First-principles data

ωB97M-V//ωB97X-D3(BJ) run on the gas-phase dissociative ionization e⁻ + SiEt → Si + C2H5⁺ + 2 e⁻ (remark: not checked against measurements) finished: thermochemical threshold energy at 0 K = 10.83 eV
PBE0-D3(BJ)//ωB97X-D3(BJ) run on the gas-phase dissociative electron attachment e⁻ + BMe2I → BMeI⁻ + CH3 (remark: not checked against measurements) finished: thermochemical threshold energy at 0 K = 3.49 eV
PBE0-D3(BJ)//ωB97X-D3(BJ) run on gas-phase dissociative electron attachment e⁻ + Co(MeCp)(CO) → Co(CO) + MeCp⁻ (remark: not checked against measurements) finished: thermochemical threshold energy at 0 K = 2.22 eV
r2SCAN-D4//ωB97X-D3(BJ) run on gas-phase ion-pair formation e⁻ + MoO(Me-amd)2 → MoO(Me-amd)⁺ + Me-amd⁻ + e⁻, Me-amd: N,N'-dimethylacetamidinato (remark: not checked against measurements) finished: thermochemical threshold energy at 0 K = 9.26 eV
B2GP-PLYP-D3(BJ)//ωB97X-D3(BJ) run on dissociative ionization of gaseous ZrF3(NH2) by electron impact to give ZrF3 + NH2⁺ + 2 e⁻ (remark: not checked against measurements) finished: thermochemical threshold energy at 0 K = 15.44 eV
CCSD(T)//ωB97X-D3(BJ) run on the gas-phase dissociative ionization e⁻ + GeMe(vinyl) → GeMe + C2H3⁺ + 2 e⁻ (remark: not checked against measurements) finished: thermochemical threshold energy at 0 K = 11.83 eV
r2SCAN-D4//ωB97X-D3(BJ) run on gas-phase dissociative electron attachment e⁻ + InMeF2 → InMeF⁻ + F (remark: not checked against measurements) finished: thermochemical threshold energy at 0 K = 2.91 eV
ωB97M-V//ωB97X-D3(BJ) run on Os⁻ production from gas-phase OsF by electron attachment with F atom loss (remark: not checked against measurements; includes a large, rough spin-orbit shift) finished: thermochemical threshold energy at 0 K = 3.62 eV
B2GP-PLYP-D3(BJ)//ωB97X-D3(BJ) run on gas-phase ion-pair formation e⁻ + Ru(PhEt)(cod) → Ru(cod)⁻ + PhEt⁺ + e⁻, PhEt: ethylbenzene, cod: 1,5-cyclooctadiene (remark: not checked against measurements) finished: thermochemical threshold energy at 0 K = 11.53 eV
B2GP-PLYP-D3(BJ)//ωB97X-D3(BJ) run on gas-phase ion-pair formation e⁻ + FeCp(SiH3)(CO)2 → Fe(SiH3)(CO)2⁺ + Cp⁻ + e⁻ (remark: not checked against measurements; the double hybrid and the other functionals disagree) finished: thermochemical threshold energy at 0 K = 11.08 eV
r2SCAN-D4//ωB97X-D3(BJ) run on gas-phase dissociative ionization e⁻ + BMe3(AsH3) → BMe2(AsH3) + CH3⁺ + 2 e⁻ (remark: not checked against measurements) finished: thermochemical threshold energy at 0 K = 13.72 eV
r2SCAN-D4//ωB97X-D3(BJ) run on the gas-phase dissociative electron attachment e⁻ + LuS → Lu + S⁻ (remark: not checked against measurements; includes a large, rough spin-orbit shift; an atom's spin-orbit lowering may be too small) finished: thermochemical threshold energy at 0 K = 3.32 eV
r2SCAN-D4//ωB97X-D3(BJ) run on gas-phase dissociative ionization e⁻ + BMe2(OMe) → BMe2 + OCH3⁺ (rearranged) + 2 e⁻ (remark: not checked against measurements) finished: thermochemical threshold energy at 0 K = 12.91 eV
PBE0-D3(BJ)//ωB97X-D3(BJ) run on gas-phase ion-pair formation e⁻ + PhNMe2 → Ph⁺ + NMe2⁻ + e⁻, parent molecule: N,N-dimethylaniline (remark: not checked against measurements) finished: thermochemical threshold energy at 0 K = 11.76 eV
r2SCAN-D4//ωB97X-D3(BJ) run on the gas-phase dissociative electron attachment e⁻ + SnF2 → SnF + F⁻ (remark: not checked against measurements) finished: thermochemical threshold energy at 0 K = 1.97 eV
PBE0-D3(BJ)//ωB97X-D3(BJ) run on dissociative ionization of gaseous Ru(CO)3 by electron impact to give Ru(CO)2 + CO⁺ + 2 e⁻ (remark: not checked against measurements) finished: thermochemical threshold energy at 0 K = 15.76 eV